Simulation summary

surface reaction HCOOH* → CHOH* + O* on the (211) face of rhodium at an initial methylcyclopentadienyl (MeCp) coverage of 1.7 nm⁻², 1.78 nm² cell by r2SCAN+rVV10//rev-vdW-DF2 (remark: not checked against measurements; the layer has a lower arrangement that the search missed; the slab's lower magnetic state isn't used) -> energy change of the surface reaction, each species adsorbed on its own -0.28 eV
the reactant complex of the gas-phase abstraction Nb(CH3O)5 + CH3 → Nb(CH3O)4(HCHO) + CH4, doublet by PW6B95-D3(BJ)//ωB97X-D3(BJ) (remark: not checked against measurements) -> H_rel (298 K, separated reactants as zero) -8.4 kJ/mol
amorphous In-Ga-Zn oxide (In:Ga:Zn = 2:1:2), O atom (bonded to 3 In and 1 Ga; 2.98 Å from the defect) at an O vacancy holding one H (charge -1; as H on metal; the missing O was bonded to 3 In and 1 Zn; nearest metals In at 1.8 Å, In at 2.2 Å, Zn at 2.2 Å, In at 2.3 Å and Zn at 3.7 Å) by r2SCAN meta-GGA (remark: such values missed their lab check; a learned potential made the glass; it may ionize in a larger cell; metals trap two of the electrons, and in HSE06 such forms are almost never as stable as charge +1) -> ¹⁷O QCC (C_Q) -4.20 MHz, EFG asymmetry parameter η 0.57
amorphous HfO2, OH-terminated at 6.7 per nm², recoil ejection of Hf from the surface, kick along the outward normal to the Hf atom, which has 7 Hf-O bonds to the surface and lies 4.27 Å below the highest atom, 1.19 nm² cell at 0 K, one trajectory after a recoil of 27.55 eV, the departing fragment being the kicked atoms with any ligands that hung on them, less any that have broken away by r2SCAN molecular dynamics (remark: a learned potential made the glass) -> vertical rise of the escaping fragment at 10.3 fs 0.55 Å, vertical rise of the escaping fragment at 19.3 fs 1.02 Å, vertical rise of the escaping fragment at 29.8 fs 1.53 Å, vertical rise of the escaping fragment at 40.3 fs 2.01 Å, vertical rise of the escaping fragment at 52.3 fs 2.52 Å, vertical rise of the escaping fragment at 65.8 fs 3.06 Å
exchange reaction VOCl3(g) + SiH2I2(g) → VOCl2I(g) + SiH2ClI(g) by PBE0-D3(BJ)//ωB97X-D3(BJ) (remark: not checked against measurements) -> reaction enthalpy ΔH_r (298 K) -10.8 kJ/mol
MoOF4* → MoOF3* + F* on Mo(110) precovered with 10.7 O/nm², 1.12 nm² cell by RPBE//rev-vdW-DF2 (remark: the layer rearranges into a higher form than its reference, and a lower one may exist; an adsorbed state may be short-lived; the layer has a lower arrangement that the search missed; the reactant is unbound in this method, so this means little) -> activation energy (E_a) relative to the adsorbed reactant state 0.08 eV
the product complex of the gas-phase protolysis Hf(CH3O)3F + HF → Hf(CH3O)2F2 + CH3OH, singlet by ωB97X-D3(BJ) -> length of the Hf–O bond that is cleaved in the reaction 2.34 Å, Mayer bond order of the Hf–O bond broken in the reaction 0.29, length of the H–F bond that is cleaved in the reaction 2.46 Å, Mayer bond order of the H–F bond broken in the reaction 0.00, d(Hf–F) for the bond formed by the reaction 1.96 Å, hafnium-fluorine bond order from Mayer analysis for the bond that the reaction forms 0.86
reaction Ir(EtCp)(chd)(g) + 4.633 N2H4(g) → Ir(s) + 139/15 HCN(g) + 17/3 H2(g) + 56/15 CH4(g), chd: 1,3-cyclohexadiene by CCSD(T) with measured sublimation enthalpies -> ΔH_298K for the reaction 3.15 eV
bare Cu(100), ordered monolayer of C6H6O (R-OH → RO* + ½ H2, R = phenyl), 4.51 molecules per nm², 2 per cell by rev-vdW-DF2 (remark: this kind of calculation missed its lab check) -> SAM thickness (uncoated surface's top atom to molecules' top atom, H atoms excluded) 5.2 Å
Zn-O bond cleavage in Zn(OH)(H2O)2-OSn(OH)3 (a cluster model for In, Ga, Zn or Sn oxides such as IGZO or ITO) by OH⁻ in aqueous solution, 3 further explicit waters, etchant at 1 mol/L, hydrolysis by ωB97M-V/SMD//B3LYP-D4 (remark: this method missed its lab check; includes the metal's uptake of water; the metal may hold too few waters; forms with a further bridge, which can be much lower, were left out) -> Gibbs energy of the transition state relative to the separated reactants (Zn-O forms and Zn-O breaks, 25 °C) -91.3 kJ/mol, Gibbs free energy of the product complex relative to the separated reactants at 25 °C -109.1 kJ/mol
rhombohedral BaTiO3 (R3m), W on Ti's site by DD-RSH-CAM -> free-to-bound emission linewidth at 300 K (hole capture in charge state +1) 0.79 eV
O adsorbed on clean Au(111), coverage 3.4 nm⁻², removal of one surface atom as Au(g), 0.87 nm² cell by r2SCAN+rVV10 (remark: not checked against measurements; a rebuilt layer, which a real surface needn't reach; an upper bound) -> ΔE_removal at the most favorable site found, with any ligands drawn from the surface 3.96 eV
hydroxylated (111) surface of bixbyite-type Y2O3 with a bridging OH coverage of 3.1 nm⁻², O atom (in C2F3O2; bonded to C, and to 2 Y of the surface) of the adsorbed product of the step OH* + CF3COOH → O2CCF3* + H2O, coverage 0.52 per nm² by r2SCAN ΔSCF on r2SCAN+rVV10 geometries (remark: not checked against measurements; the product may have lower forms) -> O 1s XPS chemical shift referenced to the O atom bonded to C in the free CF3COOH molecule -2.83 eV, initial-state contribution to the oxygen 1s chemical shift from oxygen bonded to carbon in CF3COOH vapour -0.95 eV, final-state effect on the O 1s core-electron binding energy shift from O bonded to C in gaseous CF3COOH -1.88 eV
HfAu3 (#59), (001) top surface, current in that plane and perpendicular to [100], single crystal with fully diffuse surfaces, with the a axis shorter than b by r2SCAN + a Boltzmann size-effect model (remark: not checked against measurements; its bulk resistivity comes from a calculation that missed its lab check) -> resistivity of a 5 nm wide square wire at 295 K 29.9 uOhm cm, resistivity of a 10 nm wide square wire at 295 K 22.1 uOhm cm, resistivity of a 20 nm wide square wire at 295 K 18.1 uOhm cm
O interstitial near the amorphous ZrO2/amorphous SiO2 interface, 0.6 Å into the amorphous ZrO2 from interface 1, bonded to 2 O at charge +2, bonded to 2 Si + 1 Zr at charge -2, Fermi level at the VBM of amorphous ZrO2, against O2 molecules by r2SCAN meta-GGA (remark: one site in one model; includes a wider rearrangement of the stack; the defect moves or rebonds away from this site; not converged with the cell's size; its depth differs with its charge; not checked against measurements) -> E_f (q = -1) 1.99 eV
diffusion of Mn along the (11-21)[1-100] symmetric tilt GB in hcp Ru by r2SCAN meta-GGA (remark: this method missed its lab check) -> segregation energy referenced to the solute's lowest-energy site in bulk Ru (negative values favor segregation) -0.37 eV
α-Ge, hydrogen–bismuth defect pair (H(i)–Bi(Ge)), at the measured lattice, charge 0, C3v symmetry, atom: the defect's H, with 1 Ge as neighbours by r2SCAN meta-GGA (remark: the cell may be too small) -> largest principal self-force constant with all other atoms frozen 12.1 eV/Å², self-force constant along the middle principal axis with the rest of the lattice frozen 2.05 eV/Å², on-site force constant along the softest direction (all other atoms fixed) 2.04 eV/Å², H − D isotopic difference in harmonic zero-point vibrational energy (ZPVE) 60 meV
amorphous In-Ga-Zn-O (In:Ga:Zn = 1:1:4), Ga atom (bonded to 4 O and 1 H; to 5 O without the defect; 1.88 Å from the defect) at an O vacancy holding one H (charge +1; as H on metal; the missing O was bonded to 2 Ga and 2 Zn; nearest metals Ga at 1.8 Å, Ga at 1.9 Å, Zn at 2.5 Å, Zn at 2.7 Å and Zn at 3.3 Å) by r2SCAN meta-GGA (remark: such values missed their lab check; a learned potential made the glass; includes a lasting rearrangement of the glass) -> ⁷¹Ga quadrupolar coupling constant C_Q 17.0 MHz, EFG asymmetry parameter η 0.41
amorphous In-Ga-Zn-O (In:Ga:Zn = 4:1:1), Ga atom (bonded to 4 O; 3.10 Å from the defect) at interstitial H (charge -1; as a hydroxyl; nearest metals Zn at 2.4 Å, In at 2.7 Å, In at 3.1 Å, Ga at 3.1 Å and Ga at 3.2 Å) by r2SCAN meta-GGA (remark: such values missed their lab check; a learned potential made the glass; it may ionize in a larger cell; metals trap two of the electrons, and in HSE06 such forms are almost never as stable as charge +1; includes a lasting rearrangement of the glass) -> ⁷¹Ga quadrupolar coupling constant C_Q 19.9 MHz, EFG asymmetry parameter η 0.86
gaseous GeMe3(NCO), name: (isocyanato)trimethylgermane by binary-encounter-Bethe (BEB) theory on G0W0 levels//ωB97X-D3(BJ) (remark: not checked against measurements) -> position of the maximum in the electron ionisation cross-section 76 eV
c-In2O3, phosphorus-on-oxygen substitution (P(O)), charge +2, spin 1/2, about C1 symmetry, nucleus: In with 5 O at 2.09 to 2.22 Å and 1 P at 2.64 Å, 2.64 Å from the atom with the most spin by DD-PBE0 on HSE06 geometries (remark: this charge is never the stable one) -> C_Q(¹¹⁵In) 132 MHz, net unpaired spin inside the atomic Voronoi polyhedron 0.029 electrons
2H-WSe2 (#194), phosphorus–oxygen defect pair (P(Se)–O(Se)), 2H polytype, at the measured lattice, charge -1, C3v symmetry, local vibrational mode: the 5th highest of 5, mostly of atoms other than the defect's O and P, in a phonon gap by r2SCAN meta-GGA (remark: its lab check passed, but had no case like this) -> harmonic frequency 164 1/cm
Mo3Si (#223), manganese diffusion via vacancies, on Mo's site, paired with a vacancy of Mo, rich limits set by the pure elements or spontaneous vacancies, ignoring other compounds by r2SCAN meta-GGA (remark: this method missed its lab check; an upper bound; diffusion in real samples may be far faster) -> Mo-rich activation energy for diffusion via equilibrium vacancies 4.77 eV, Si-rich activation energy for diffusion via equilibrium vacancies 4.33 eV
Nb ad-cluster of 3 atoms on Pt(111), lowest form found, unreacted with the surface by DFT (PBEsol) (remark: the same calculation in r2SCAN+rVV10 missed its lab check) -> −E_form per atom of the adsorbed cluster, relative to isolated adatoms (positive = stable) -0.36 eV, detachment energy of one atom to an isolated adatom -0.28 eV, formation energy per atom with respect to bulk metal 0.43 eV